DFT results

| formula | symmetry | case | method | remark | result |
|---|---|---|---|---|---|
| MgO (magnesium monoxide) | Fm-3m | point defect Hf_Mg, net spin 0 μB at charge +2 and 1 μB at charge +1 | r2SCAN meta-GGA | such values missed their lab check | relaxation energy (charge +2, from the geometry of charge +1) 1.28 eV; Huang Rhys factor (charge +2, from the geometry of charge +1) 16; effective phonon energy (charge +2, along the +2/+1 configuration coordinate) 78 meV; effective phonon energy (charge +1, along the +2/+1 configuration coordinate) 75 meV; emission width at 0 K (hole capture at charge +1) 0.74 eV |
| additional lanthanum atom in the amorphous Ni55W45 matrix | - | relaxed from the largest voids, mean over sites | PBEsol on r2SCAN geometries | not checked against measurements; a learned potential made the glass | solution energy (against bulk La) 1.89 eV; solution energy at the easiest hop's saddle (against bulk La) 4.36 eV |
| the gas-phase ligand exchange Ir(EtCp)(CO)2 + AlCl3 → IrCl(CO)2 + Al(EtCp)Cl2 | - | - | ωB97X-D3(BJ) | - | transition-state entropy at 298 K and 1 bar (relative to the separated reactants, singlet path, step 2 of 2) -195.5 J/(mol K); zero-point contribution to the transition-state enthalpy (relative to the separated reactants, singlet path, step 2 of 2) 0.6 kJ/mol |
| monoclinic zirconium(IV) oxide | P21/c | N_O-Ti_Zr pair, charge +2, spin 1/2, on the O site with 3 Zr at a mean 2.09 Å, about C1 symmetry, nucleus: Zr with 7 O at 2.02 to 2.29 Å, 3.07 Å from the atom with the most spin | PBEsol on HSE06 geometries | - | net spin on the atom (in its Voronoi cell) 0.015 electrons |
| extra iridium atom in amorphous SiO2 with an OH content of one group per six Si atoms | - | charge +2, Fermi level at mid-gap, mean over cells' lowest sites | r2SCAN meta-GGA | not checked against measurements; the glass is a bond-switching model | solution energy (against bulk Ir) 6.99 eV; solution energy (against a free Ir atom) -0.11 eV |
| ScAl | Pm-3m | tin diffusion via vacancies, on Al's site, paired with a vacancy of Al | r2SCAN meta-GGA | - | Bader charge of Sn (at the transition state) -1.73 e; magnetic moment of Sn (at the transition state) 0 μB; relaxation volume (at the transition state) 15.3 Å³; shortest Sn-Sc distance (at the transition state) 2.95 Å; shortest Sn-Al distance (at the transition state) 3.27 Å |
| amorphous InZnO_x (In/Zn = 1/3) | - | Zn atom (bonded to 4 O; 3.71 Å from the defect) at an O vacancy with one H 3.2 Å away (charge -1; as H on metal; the missing O was bonded to 4 Zn; the metals nearest to the vacant site are Zn at 1.5 Å, Zn at 1.6 Å, Zn at 2.0 Å, Zn at 2.7 Å and Zn at 3.2 Å) | LAK on r2SCAN geometries | such values missed their lab check; a learned potential made the glass; it may ionize in a larger cell; metals trap two of the electrons, and in HSE06 such forms are almost never as stable as charge +1 | quadrupole coupling C_Q of ⁶⁷Zn -15.9 MHz |
| Ru(0001) with 1 ML of H in fcc sites | - | Cl atom (bonded to In; one of 3 alike) of intact adsorbed InCl3, coverage 0.99 per nm² | r2SCAN on r2SCAN+rVV10 geometries | - | Bader charge of Cl (ground state) -0.58 e; Bader charge of Cl (with the core hole, counting its charge) 0.06 e; adsorbate's gain of Bader electrons with the core hole (which overstates the charge transfer) 0.48 |
| Ir | Fm-3m | cleavage through a sheet of Li on Ir sites in the (111) plane, 3.91 Li per nm² or 1 per 4 primitive cells of the plane, neutral cell, cut between atomic planes 2.22 Å apart | r2SCAN meta-GGA | - | rigid separation energy (at a rigid opening of 0.25 Å) 0.519 J/m²; rigid separation energy (at a rigid opening of 0.45 Å) 1.293 J/m²; rigid separation energy (at a rigid opening of 0.65 Å) 2.095 J/m²; rigid separation energy (at a rigid opening of 0.9 Å) 2.968 J/m²; rigid separation energy (at a rigid opening of 1.4 Å) 4.136 J/m²; rigid separation energy (at a rigid opening of 2.2 Å) 4.898 J/m² |
| α-gallium sesquioxide | - | point defect Ag_i | r2SCAN with HSE06 band edges | a lower state may be missing; less sure for a partly filled d or f shell; the host's gap may be too narrow | transition level above valence band (+2/+1) 1.99 eV; transition level below conduction band (+2/+1) 2.65 eV |
| AlH3 on Al-terminated Ni2Al3(10-11) | - | - | rev-vdW-DF2 | - | zero-point energy change on adsorption 0.09 eV; net Bader charge on the adsorbate -1.37 e; work function change on adsorption (one adsorbate per 1.21 nm²) 0.19 eV; highest harmonic wavenumber of the adsorbate 1353 cm-1 |
| amorphous InGaO_x (In/Ga = 1/5) | - | nearest metal to an H on metal at an O vacancy holding two H (charge 0) | LAK ΔSCF on r2SCAN geometries | not checked against measurements; a learned potential made the glass; some sites include a lasting rearrangement of the glass | core-level Ga 2p binding-energy shift (relative to its element's mean in the defect-free film, mean over 16 sites where that is Ga) -0.28 eV; core-level Ga 2p binding-energy shift (relative to its element's mean in the defect-free film, lowest of 16 sites where that is Ga) -0.85 eV; core-level Ga 2p binding-energy shift (relative to its element's mean in the defect-free film, highest of 16 sites where that is Ga) 0.28 eV; scatter (1σ) of the core-level Ga 2p binding-energy shift (over 16 sites where that is Ga) 0.34 eV; core-level Ga 2p binding-energy shift (relative to its element's mean in the defect-free film, mean over the 5 sites where it's bonded to 3 O and 1 H) -0.16 eV; core-level Ga 2p binding-energy shift (relative to its element's mean in the defect-free film, mean over the 10 sites where it's bonded to 4 O and 1 H) -0.32 eV |
| amorphous In-Ga-Zn oxide (In:Ga:Zn = 3:1:1) | - | In atom (with a share of the trapped electrons; neighbours O at 2.15, 2.17, 2.23, 2.32 and 2.33 Å; nearest metal Ga at 3.03 Å; 1.99 Å from the defect) at an O vacancy with one H 2.2 Å away (charge -1; as H on metal; the missing O was bonded to 4 In; the metals nearest to the vacant site are In at 1.8 Å, In at 2.0 Å, In at 2.4 Å, In at 2.6 Å and In at 3.7 Å) | HSE06 on r2SCAN geometries | such values missed their lab check, which had only other elements; a learned potential made the glass; it may ionize in a larger cell; metals trap two of the electrons, and in HSE06 such forms are almost never as stable as charge +1 | quadrupole coupling C_Q of ¹¹⁵In 63 MHz; field-gradient asymmetry η 0.51 |
| amorphous WO3 | - | one N2 molecule, at one cell's bottleneck, centred 2.89 Å from the nearest atom of the undisturbed glass, closest contact N to O 3.00 Å | r2SCAN+rVV10 | not checked against measurements; a learned potential made the glass; its cells are open ones, with large voids; what the saddle joins is unconfirmed; a lower path may be missing; counted from a lower form of the glass; the top is approximate, as no saddle converged | barrier to diffusion (highest point of the easiest path through the glass, relative to the lowest site) 0.18 eV |
| GaMe3 adsorbed on bare zinc-blende ZnS(110) | - | coverage 0.82 per nm², intact | rev-vdW-DF2//r2SCAN+rVV10 | the same calculation in r2SCAN+rVV10 missed its lab check | adsorption energy (negative if bound) -0.78 eV |
| clean Cu(111) surface | - | N atom (in NH; bonded to H, and to 3 Cu of the surface) of the adsorbed product of the step NH2* → NH* + H* (earlier: NH2 is adsorbed alone), coverage 1.14 per nm² | PBEsol ΔSCF on r2SCAN+rVV10 geometries | not checked against measurements; the product may have lower forms | core-level N 1s binding-energy shift (relative to N bonded to 3 H in gaseous NH3, after adding the adsorbate-free surface's work function) -3.97 eV |
| alpha-aluminum(III) oxide | R-3c | point defect Mo_i, charge +2, spin 1, about S6 symmetry, nucleus: O with 4 Al at 1.89 to 2.13 Å and 1 Mo at 2.07 Å, 2.07 Å from the atom with the most spin, mean of 6 alike | r2SCAN on HSE06 geometries | - | quadrupole coupling eQVzz/h of ¹⁷O 1.36 MHz; net spin on the atom (in its Voronoi cell) 0.069 electrons |
| amorphous In-Ga-Zn oxide (In:Ga:Zn = 2:3:1) | - | In atom (neighbours O at 2.06, 2.13, 2.13 and 2.18 Å; nearest metal Ga at 3.11 Å; 2.47 Å from the defect) at an O vacancy holding one H (charge 0; as H on metal; the missing O was bonded to 2 In and 2 Ga; nearest metals Ga at 2.0 Å, Ga at 2.0 Å, In at 2.5 Å, In at 2.5 Å and In at 3.5 Å) | LAK on r2SCAN geometries | a learned potential made the glass; this form is never the stable one in HSE06 | net s spin on the atom (in its PAW sphere) 0.003 electrons; net p spin on the atom (in its PAW sphere) 0.009 electrons; net d spin on the atom (in its PAW sphere) 0.007 electrons |
| H-passivated Si(100) (2×1), one H per dimer atom, after 3.4 per nm² of H-to-F exchange | - | one impact of a neutral 25 eV Ar atom, incident along the normal, on a line that passes 1.44 Å from F 1.5 Å above the top and 1.75 Å from Si at the top, slab at 0 K, depths below the host's highest atom, negative above it | r2SCAN molecular dynamics | one trajectory, not a mean | distance from the projectile to its nearest atom (at 1.2 fs) 3.22 Å; distance from the projectile to its nearest atom (at 7.1 fs) 2.65 Å; distance from the projectile to its nearest atom (at 13 fs) 2.15 Å; distance from the projectile to its nearest atom (at 19 fs) 1.84 Å; distance from the projectile to its nearest atom (at 25.4 fs) 1.94 Å; distance from the projectile to its nearest atom (at 32.1 fs) 2.46 Å |
| hydroxylated monoclinic HfO2(-111), with 2.3 terminal OH and 2.3 bridging OH per nm² | - | reaction O-H* + GeCl4 → O-GeCl3* + HCl (first ligand exchange), 1.31 nm² cell | r2SCAN+rVV10 | other bonds change too; the saddle may be that of another motion | zero-point correction to the activation barrier (from an intermediate) -0.11 eV; zero-point correction to the transition-state energy (relative to the separated reactants) -0.07 eV |
| Si-N bond cleavage in Si(NHSiH3)(OH)2-NHSiH3 (silicon nitride cluster model) by HO2⁻ in water, O-O bond of HO2⁻ retained | - | 3 further explicit waters, etchant at 1 mol/L, associative path | r2SCAN-D4/SMD//B3LYP-D4 | this method missed its lab check | Gibbs energy of the reactant complex relative to the separated reactants (25 °C) -14.4 kJ/mol; Gibbs energy of the first transition state relative to the separated reactants (Si-O forms, 25 °C) 26.0 kJ/mol; Gibbs energy of the first intermediate relative to the separated reactants (adduct, 25 °C) 11.2 kJ/mol; Gibbs energy of the second transition state relative to the separated reactants (H transfer, 25 °C) 39.5 kJ/mol; Gibbs energy of the second intermediate relative to the separated reactants (adduct, 25 °C) 16.9 kJ/mol; Gibbs energy of the third transition state relative to the separated reactants (Si-N breaks, 25 °C) 20.0 kJ/mol |
| rhombohedral barium metatitanate | - | point defect Ru_i | DD-RSH-CAM | - | distance from the Ru atom to its nearest neighbour, O (charge +6) 1.74 Å; distance from the Ru atom to its nearest neighbour, O (charge +4) 1.88 Å; distance from the Ru atom to its nearest neighbour, O (charge +3) 1.92 Å; distance from the Ru atom to its nearest neighbour, O (charge +2) 2.01 Å; distance from the Ru atom to its nearest neighbour, O (charge +1) 2.05 Å; distance from the Ru atom to its nearest neighbour, O (charge 0) 2.06 Å |
| bulk AlF3 | R-3c | etch reaction AlF3(s) + DME(g) → AlF3(DME)(g) (DME = 1,2-dimethoxyethane) | rev-vdW-DF2//r2SCAN+rVV10 | only r2SCAN+rVV10 has a lab check's verdict | overall reaction energy per atom removed 1.35 eV |
| amorphous In-Zn oxide (In:Zn = 2:1) | - | O atom (bonded to 2 In and 1 Zn; 3.75 Å from the defect) at interstitial H (charge -1; as a hydroxyl; nearest metals Zn at 2.4 Å, Zn at 2.7 Å, Zn at 2.7 Å, In at 2.8 Å and In at 2.9 Å) | HSE06 on r2SCAN geometries | such values missed their lab check; a learned potential made the glass; it may ionize in a larger cell; metals trap two of the electrons, and in HSE06 such forms are almost never as stable as charge +1; includes a lasting rearrangement of the glass | quadrupole coupling C_Q of ¹⁷O 5.41 MHz |